First-principles data

crystal  case  functional  remark  result
gas-phase reaction AlFCl2 → AlFCl + Cl  -  CCSD(T)//PBE0-D3(BJ)  not checked against measurements  BDE at 298 K 481.4 kJ mol⁻¹
gas-phase reaction Al(iPrCp)3 → Al(iPrCp)2 + iPrCp  -  ωB97M-V//PBE0-D3(BJ)  not checked against measurements  BDE at 298 K 276.4 kJ mol⁻¹; Gibbs free energy of reaction at 298 K and 1 bar 209 kJ mol⁻¹; Gibbs free energy of reaction at 500 K and 1 bar 161 kJ mol⁻¹; Gibbs free energy of reaction at 700 K and 1 bar 113 kJ mol⁻¹
gas-phase reaction HfCl4(NH3) → HfCl4 + NH3  -  ωB97M-V//PBE0-D3(BJ)  not checked against measurements  BDE at 298 K 96.1 kJ mol⁻¹; Gibbs free energy of reaction at 298 K and 1 bar 56 kJ mol⁻¹; Gibbs free energy of reaction at 500 K and 1 bar 29 kJ mol⁻¹; Gibbs free energy of reaction at 700 K and 1 bar 2 kJ mol⁻¹
gas-phase reaction YCl3(PMe3) → YCl3 + PMe3  -  ωB97M-V//PBE0-D3(BJ)  not checked against measurements  BDE at 298 K 136.9 kJ mol⁻¹; Gibbs free energy of reaction at 298 K and 1 bar 92 kJ mol⁻¹; Gibbs free energy of reaction at 500 K and 1 bar 58 kJ mol⁻¹; Gibbs free energy of reaction at 700 K and 1 bar 25 kJ mol⁻¹
gas-phase reaction Zr(SiH3)(OMe)3 → Zr(SiH3)(OMe)2 + OMe  -  PBE0-D3(BJ)  not checked against measurements  BDE at 298 K 478.9 kJ mol⁻¹; entropy change of the reaction at 298 K and 1 bar 171 J/(mol K)
the gas-phase reaction MnCp(CO)2(NCMe) → MnCp(CO)(NCMe) + CO  NCMe: acetonitrile  ωB97M(2)//PBE0-D3(BJ)  this method missed its lab check; far from the other functionals  BDE at 298 K 266.4 kJ mol⁻¹
gas-phase reaction TiCpCl3 → TiCpCl2 + Cl  -  ωB97M-V//PBE0-D3(BJ)  -  BDE at 298 K 330.2 kJ mol⁻¹; Gibbs free energy of reaction at 298 K and 1 bar 281 kJ mol⁻¹; Gibbs free energy of reaction at 500 K and 1 bar 249 kJ mol⁻¹; Gibbs free energy of reaction at 700 K and 1 bar 216 kJ mol⁻¹
gas-phase reaction RhCp(CO)(PF3) → RhCp(CO) + PF3  -  ωB97M-V//PBE0-D3(BJ)  not checked against measurements; a ground state's spin is unsure  BDE at 298 K 223.1 kJ mol⁻¹; Gibbs free energy of reaction at 298 K and 1 bar 171 kJ mol⁻¹; Gibbs free energy of reaction at 500 K and 1 bar 133 kJ mol⁻¹; Gibbs free energy of reaction at 700 K and 1 bar 96 kJ mol⁻¹
gas-phase reaction SiMe4 → SiMe3 + Me  -  r²SCAN-D4//PBE0-D3(BJ)  -  BDE at 298 K 356.8 kJ mol⁻¹
gas-phase reaction Bi(CF3)Cl2 → BiCl2 + CF3  -  CCSD(T)//PBE0-D3(BJ)  not checked against measurements  BDE at 298 K 186.6 kJ mol⁻¹
the gas-phase reaction AuMe(SMe2) → AuMe + Me2S  -  ωB97M(2)//PBE0-D3(BJ)  this method missed its lab check  BDE at 298 K 139.5 kJ mol⁻¹
gas-phase reaction Fe(C2H4)(CO)4 → Fe(CO)4 + C2H4  -  PBE0-D3(BJ)  this method missed its lab check; a ground state's spin is unsure  BDE at 298 K 116.4 kJ mol⁻¹; entropy change of the reaction at 298 K and 1 bar 192 J/(mol K)
gas-phase reaction CdF2 → CdF + F  -  ωB97M-V//PBE0-D3(BJ)  -  BDE at 298 K 436.0 kJ mol⁻¹; Gibbs free energy of reaction at 298 K and 1 bar 395 kJ mol⁻¹; Gibbs free energy of reaction at 500 K and 1 bar 367 kJ mol⁻¹; Gibbs free energy of reaction at 700 K and 1 bar 338 kJ mol⁻¹
gas-phase reaction ZrF2Cl2 → ZrFCl2 + F  -  r²SCAN-D4//PBE0-D3(BJ)  not checked against measurements  BDE at 298 K 639.3 kJ mol⁻¹
gas-phase reaction V(NCO)4 → V(NCO)3 + NCO  -  PBE0-D3(BJ)  not checked against measurements  BDE at 298 K 320.6 kJ mol⁻¹; entropy change of the reaction at 298 K and 1 bar 157 J/(mol K)
gas-phase reaction ScCp2(SH) → ScCp2 + SH  -  ωB97M-V//PBE0-D3(BJ)  not checked against measurements  BDE at 298 K 371.5 kJ mol⁻¹; Gibbs free energy of reaction at 298 K and 1 bar 323 kJ mol⁻¹; Gibbs free energy of reaction at 500 K and 1 bar 290 kJ mol⁻¹; Gibbs free energy of reaction at 700 K and 1 bar 259 kJ mol⁻¹